DFT results

Calculations on Te substituting for Se (4-fold site) in Cr4TiSe8 (P-3m1) (1 in 16) with GGA-PBEsol yield an electronic DOS in a window of about ±0.4 eV centered on the Fermi energy of 0.475 states/eV per atom, a spin polarization near the Fermi level of 42.11 %, a net spin magnetization integrated over the cell of 21.45 Bohr magnetons and a maximum local spin moment of 2.709 Bohr magnetons.

Calculations on Y2SrTe4 (Cmcm) with HSE06 hybrid DFT yield a theoretical lowest direct bandgap of 1.614 eV.

With r2SCAN meta-GGA, we obtain for a neutral vacant Al site (Va_{Al}) in AlCu2Ti3 (P4/mmm) (calculated in a cell of 24 atoms) an electronic DOS in a window of about ±0.4 eV centered on the Fermi energy of 1.165 states/eV per atom.

With HSE06 hybrid DFT, we obtain for the InPt2Sc (1 1 0) surface (Fm-3m) (slab thickness = 6.9 Å) (remark: doubtful) an electronic DOS in a window of about ±0.2 eV centered on the Fermi energy of 0.388 states/eV per atom.

Calculations on a Bi substitutional on Sn (Bi_{Sn}) (next to 3 Ge and 1 Sn) in Sn5SiGe6 (P1) (substitution level 1/10) with r2SCAN meta-GGA yield a cell parameter a of 4.309 angstrom, a cell length b of 7.473 angstrom, a lattice parameter c of 11.34 angstrom, a doped-site bond distance d_avg, averaged over the 4 nearest neighbours of 2.794 angstrom and a volumetric strain based on volume per atom of 1.859 %.

With GGA-PBEsol, we obtain for the ZnHgO2 (11-20) surface (R-3m) (slab thickness = 6.4 Å) a surface energy σ of 0.42 J m-2.

With GGA-PBEsol, we obtain for YLa2P2 (P4/mbm) a volume of 24.5 Å^3/atom.

With GGA-PBEsol, we obtain for Ag substituting for Y in rock-salt YN (Fm-3m) (1 in 16) (remark: doubtful) a theoretical largest gap near EF of 0.357 eV. When undoped YN (Fm-3m) is measured, the band gap is 1.5 eV.

Calculations on neutral Mo on the Te site (Mo_{Te}) in MoTaS3Te (Imm2) (calculated in a cell of 24 atoms) with optB88-vdW (remark: doubtful: the cell, or its vacuum, may be too small for this result) yield an electronic DOS in a window of about ±0.4 eV centered on the Fermi energy of 0.313 states/eV per atom.

With DFT-LDA, we obtain for the (100) surface of YCo2AlC (Cmcm) (5.7 Å film) (remark: doubtful: it includes the strain energy of another functional's geometry) a surface energy σ of 2.48 J m-2.

Calculations on a neutral Sr vacancy in SrMg8Zn4 (I4/mmm) (52-atom cell, from the pure elements) with GGA-PBEsol yield a defect formation enthalpy ΔHf of 2.11 eV.

Calculations on Ir2FeTi3 (P4/mmm) with DFT-LDA (remark: doubtful: it includes the strain energy of another functional's geometry) yield an enthalpy of formation of -0.75 eV per atom.

Calculations on the CuLi4NBr2 (1 0 0) surface (Immm) (slab thickness = 9.1 Å) with HISS+SOC yield an electron affinity χ of 2.69 eV.

With GGA-PBEsol, we obtain for Al8Zr3Y (P3m1) an electronic DOS in a window of about ±0.4 eV centered on the Fermi energy of 0.423 states/eV per atom, a G_VRH of 86.38 GPa, a VRH-averaged elastic modulus E of 205.0 GPa, a C11 of 234.3 GPa, a C12 of 47.67 GPa and a C13 of 54.33 GPa.

Calculations on a neutral Ca vacancy (next to 3 Ca, 1 La and 12 Zn) in Ca3LaZn8 (P3) (36-atom cell) with vdW-DF2 yield an electronic DOS in a window of about ±0.4 eV centered on the Fermi energy of 0.539 states/eV per atom.

With r2SCAN+SOC, we obtain for P substituting for S (site 6 of 7) in W3MoS7Se (Pm) (1 in 28) (remark: doubtful: it includes the strain energy of another functional's geometry) a substitution energy E_sub of 1.85 eV.

Calculations on Cd substituting for Ga in perovskite YGaO3 (Pnma) (1 in 8) with r2SCAN+rVV10 yield a net spin magnetization integrated over the cell of 1 Bohr magnetons and a maximum local spin moment of 0.198 Bohr magnetons.

With GGA-PBEsol, we obtain for Zn substituting for Ni in NiAlGe (F-43m) (1 in 8) a substitution energy E_sub of 1.48 eV.

Calculations on Cd2Zn4S3Se3 (P3m1) with HLE17 yield a theoretical largest gap near EF of 1.599 eV and a theoretical E_LUMO − E_HOMO of 1.599 eV.

Calculations on Sn2In3Ca3 (Cmcm) with r2SCAN meta-GGA yield an electronic DOS in a window of about ±0.4 eV centered on the Fermi energy of 0.469 states/eV per atom.

With HSE06 hybrid DFT, we obtain for the La5Ca (1 1 0) surface (P4/mmm) (slab thickness = 10.3 Å) an electronic DOS in a window of about ±0.2 eV centered on the Fermi energy of 1.271 states/eV per atom.

Calculations on the Al2PtIrMg4 (11-20) surface (P-6m2) (slab thickness = 4.3 Å) with r2SCAN meta-GGA yield an average nearest-neighbor distance ⟨dNN⟩ of 2.578 angstrom, a z_max − z_min of the slab's atomic positions of 2.573 angstrom and a minimum interatomic distance of 2.357 angstrom.

Calculations on a P substitutional on Sb (P_{Sb}) in Zr5Sb3Se (P6_3/mcm) (substitution level 1/12) with GGA-PBEsol yield an electronic DOS in a window of about ±0.4 eV centered on the Fermi energy of 0.579 states/eV per atom.

With PBEsol+DMFT, we obtain for CoCu2Al4 (R-3m) a largest local d moment surviving at long times in the paramagnet of 0.367 Bohr magnetons, an instantaneous d-shell moment (maximum over sites) of 1.406 Bohr magnetons and a quasiparticle mass renormalization of 1.445.

With DFT-LDA, we obtain for PtTaSi (Pnma) a volume of 14.7 Å^3/atom.

Calculations on In2AgBa2 (C2/m) with HSE06 hybrid DFT yield a theoretical bandgap energy of 0.00 eV.

Calculations on a Ge substitutional on P (Ge_{P}) (site 1 of 6) in Ga3In4P6As (R3m) (substitution level 1/18) with GGA-PBEsol (remark: doubtful: it relaxed to a cell whose proportions differ from the given one's by over 8%) yield a net spin magnetization integrated over the cell of 0.000 Bohr magnetons and a maximum local spin moment of 0.000 Bohr magnetons.

With GGA-PBEsol, we obtain for Al2GaCr (I4/mmm) an electronic DOS in a window of about ±0.4 eV centered on the Fermi energy of 0.373 states/eV per atom and a maximum local spin moment of 1.657 Bohr magnetons.

With DFT-LDA, we obtain for a neutral Ga-on-Sn antisite in Ba5Ga2Al3Sn (P-6m2) (44-atom cell, from the pure elements) (remark: doubtful: it includes the strain energy of another functional's geometry) a defect formation enthalpy ΔHf of 1.40 eV.

Calculations on the Zn2Cu4Y (1 0 0) surface (I4/mmm) (slab thickness = 12.7 Å) with GGA-PBEsol yield a theoretical bandgap energy of 0.00 eV.

With PBEsol+D3, we obtain for the Zn2CdMg2Se5 (1 0 0) surface (I-4m2) (slab thickness = 8.2 Å) (remark: doubtful: it includes the strain energy of another functional's geometry) a surface energy σ of 0.64 J m-2.

Calculations on a neutral vacant Si site (Va_{Si}) (next to 3 Hf and 3 Mo) in MoHf3C2Si2 (P3m1) (calculated in a cell of 32 atoms) with r2SCAN meta-GGA yield a mean radial displacement of the defect's first coordination shell (positive outward) of 0.045 angstrom and a displacement d_max of the most displaced host atom of 0.103 angstrom.